First-principles data

Within HSE06 on r²SCAN geometries, an O atom (bonded to 3 In at 2.12 to 2.21 Å) in amorphous InGaZnO_x (In/Ga/Zn molar ratio 4/1/1) (defect-free, quenched sample 6) (remark: such values missed their lab check; a learned potential made the glass) is found to have a nuclear quadrupole coupling constant C_Q of ¹⁷O of 2.19 MHz.
Within r²SCAN, an O atom (bonded to 2 In and 2 Zn; 3.69 Å from the defect) at interstitial H (charge -1; as a hydroxyl; nearest metals Ga at 2.3 Å, Zn at 2.4 Å, In at 2.7 Å, Zn at 2.8 Å and In at 2.9 Å) in amorphous InGaZnO_x (In/Ga/Zn molar ratio 5/1/3) (remark: such values missed their lab check; a learned potential made the glass; it may ionize in a larger cell; metals trap two of the electrons, and in HSE06 such forms are almost never as stable as charge +1; includes a lasting rearrangement of the glass) is found to have a nuclear quadrupole coupling constant C_Q of ¹⁷O of 2.42 MHz and a ηQ of 0.80.
An O atom (bonded to 3 Ga; 3.20 Å from the defect) at interstitial H (charge +1; as a hydroxyl; nearest metals Ga at 2.4 Å, Ga at 2.4 Å, Ga at 2.5 Å, Ga at 2.9 Å and Zn at 3.1 Å) in amorphous Ga-Zn-O with Ga:Zn = 5:1 was studied in r²SCAN (remark: such values missed their lab check; a learned potential made the glass), where its nuclear quadrupole coupling constant C_Q of ¹⁷O equals 5.69 MHz and its ηQ equals 0.41.
An O atom (bonded to 1 Ga and 2 Zn; 2.84 Å from the defect) at an O vacancy holding one H (charge +1; as H on metal; the missing O was bonded to 1 Ga and 3 Zn; nearest metals Zn at 2.0 Å, Zn at 2.0 Å, Ga at 2.1 Å, Zn at 2.1 Å and Ga at 3.2 Å) in amorphous Ga-Zn-O with Ga:Zn = 1:1 was studied in LAK on r²SCAN geometries (remark: such values missed their lab check; a learned potential made the glass), where its nuclear quadrupole coupling constant C_Q of ¹⁷O equals 3.91 MHz.
Within HSE06 on r²SCAN geometries, an O atom (bonded to 1 Ga and 2 Zn; 3.94 Å from the defect) at an O vacancy holding one H (charge -1; as H on metal; the missing O was bonded to 4 Zn; nearest metals Zn at 1.6 Å, Zn at 1.8 Å, Zn at 1.8 Å, Zn at 2.5 Å and Zn at 3.4 Å) in amorphous Ga-Zn-O with Ga:Zn = 1:5 (remark: such values missed their lab check; a learned potential made the glass; metals trap two of the electrons, and in HSE06 such forms are almost never as stable as charge +1) is found to have a nuclear quadrupole coupling constant C_Q of ¹⁷O of -4.93 MHz.
An O atom (bonded to 2 In and 1 Ga; 2.93 Å from the defect) at an O vacancy holding one H (charge -1; as H on metal; the missing O was bonded to 2 In and 1 Ga; nearest metals Ga at 1.5 Å, In at 2.0 Å, In at 2.6 Å, In at 3.2 Å and Ga at 3.2 Å) in amorphous In-Ga oxide (In:Ga = 2:1) was studied in LAK on r²SCAN geometries (remark: such values missed their lab check; a learned potential made the glass; it may ionize in a larger cell; metals trap two of the electrons, and in HSE06 such forms are almost never as stable as charge +1), where its nuclear quadrupole coupling constant C_Q of ¹⁷O equals 5.45 MHz.
An O atom (bonded to 1 In and 2 Ga; 3.71 Å from the defect) at interstitial H (charge -1; as a hydroxyl; nearest metals Ga at 2.5 Å, Zn at 2.7 Å, In at 2.7 Å, Ga at 3.0 Å and In at 3.0 Å) in amorphous In-Ga-Zn oxide (In:Ga:Zn = 1:4:1) was studied in HSE06 on r²SCAN geometries (remark: such values missed their lab check; a learned potential made the glass; it may ionize in a larger cell; metals trap two of the electrons, and in HSE06 such forms are almost never as stable as charge +1; includes a lasting rearrangement of the glass), where its nuclear quadrupole coupling constant C_Q of ¹⁷O equals 5.50 MHz.
Within HSE06 on r²SCAN geometries, an O atom (bonded to 4 Zn at 1.88 to 1.99 Å) (the lower in coupling of 2 such) in amorphous In-Zn-O with In:Zn = 1:3 (defect-free, quenched sample 6) (remark: such values missed their lab check; a learned potential made the glass) is found to have a nuclear quadrupole coupling constant C_Q of ¹⁷O of -1.52 MHz.
Within LAK on r²SCAN geometries, an O atom (bonded to 1 In and 2 Ga; 3.18 Å from the defect) at an O vacancy (charge +2; the missing O was bonded to 2 In and 2 Ga; nearest metals Ga at 1.7 Å, Ga at 2.2 Å, In at 2.5 Å, In at 2.9 Å and Ga at 3.1 Å) in amorphous In-Ga-O with In:Ga = 1:5 (remark: such values missed their lab check; a learned potential made the glass; includes a lasting rearrangement of the glass) is found to have a nuclear quadrupole coupling constant C_Q of ¹⁷O of 5.94 MHz.
An O atom (bonded to 1 Ga and 2 Zn; to 1 Ga and 3 Zn without the defect; 3.02 Å from the defect) at an O vacancy holding one H (charge -1; as H on metal; the missing O was bonded to 1 Ga and 3 Zn; nearest metals Zn at 1.8 Å, Zn at 1.9 Å, Zn at 1.9 Å, Ga at 2.3 Å and Zn at 3.2 Å) in amorphous Ga-Zn oxide (Ga:Zn = 1:2) was studied in HSE06 on r²SCAN geometries (remark: such values missed their lab check; a learned potential made the glass; metals trap two of the electrons, and in HSE06 such forms are almost never as stable as charge +1), where its nuclear quadrupole coupling constant C_Q of ¹⁷O equals 4.58 MHz.
Within r²SCAN, an O atom (bonded to 2 Ga and 2 Zn; 3.88 Å from the defect) at interstitial H (charge -1; as a hydroxyl; nearest metals Ga at 2.4 Å, Zn at 2.5 Å, Zn at 2.7 Å, Ga at 3.2 Å and Ga at 3.2 Å) in amorphous Ga-Zn-O with Ga:Zn = 2:1 (remark: such values missed their lab check; a learned potential made the glass; metals trap two of the electrons) is found to have a nuclear quadrupole coupling constant C_Q of ¹⁷O of -3.50 MHz and a ηQ of 0.67.
An O atom (bonded to 4 Zn; 3.83 Å from the defect) at interstitial H (charge -1; as a hydroxyl; nearest metals Zn at 2.0 Å, Zn at 2.3 Å, Zn at 2.5 Å, Zn at 2.5 Å and Zn at 2.8 Å) in amorphous In-Zn oxide (In:Zn = 1:5) was studied in LAK on r²SCAN geometries (remark: such values missed their lab check; a learned potential made the glass; it may ionize in a larger cell; metals trap two of the electrons, and in HSE06 such forms are almost never as stable as charge +1), where its nuclear quadrupole coupling constant C_Q of ¹⁷O equals -0.82 MHz.
An O atom (bonded to 2 In and 2 Ga; to 1 In and 2 Ga without the defect; 3.02 Å from the defect) at an O vacancy (charge +2; the missing O was bonded to 1 In and 2 Ga; nearest metals Ga at 1.9 Å, Ga at 2.3 Å, In at 2.5 Å, In at 3.0 Å and Ga at 3.2 Å) in amorphous InGaZnO_x (In/Ga/Zn molar ratio 2/3/1) was studied in r²SCAN (remark: such values missed their lab check; a learned potential made the glass), where its nuclear quadrupole coupling constant C_Q of ¹⁷O equals -2.47 MHz and its ηQ equals 0.13.
Within LAK on r²SCAN geometries, an O atom (bonded to 3 Ga; 2.76 Å from the defect) at an O vacancy with one H 2.3 Å away (charge -1; as H on metal; the missing O was bonded to 1 In and 2 Ga; the metals nearest to the vacant site are Ga at 1.5 Å, Zn at 1.6 Å, Zn at 2.3 Å, Ga at 2.5 Å and Ga at 3.0 Å) in amorphous InGaZnO4 (remark: such values missed their lab check; a learned potential made the glass; metals trap two of the electrons, and in HSE06 such forms are almost never as stable as charge +1) is found to have a nuclear quadrupole coupling constant C_Q of ¹⁷O of 4.70 MHz.
An O atom (bonded to 2 In and 1 Ga; 2.89 Å from the defect) at interstitial H (charge +1; as a hydroxyl; nearest metals Ga at 2.4 Å, In at 2.6 Å, In at 2.7 Å, In at 2.9 Å and In at 3.1 Å) in amorphous In-Ga oxide (In:Ga = 3:1) was studied in LAK on r²SCAN geometries (remark: such values missed their lab check; a learned potential made the glass), where its nuclear quadrupole coupling constant C_Q of ¹⁷O equals 5.83 MHz.
An O atom (bonded to 4 In; 3.75 Å from the defect) at interstitial H (charge +1; as a hydroxyl; nearest metals In at 2.5 Å, In at 2.6 Å, In at 2.7 Å, In at 2.8 Å and In at 2.9 Å) in In2O3 in the amorphous state was studied in r²SCAN (remark: such values missed their lab check; a learned potential made the glass), where its nuclear quadrupole coupling constant C_Q of ¹⁷O equals 3.35 MHz and its ηQ equals 0.43.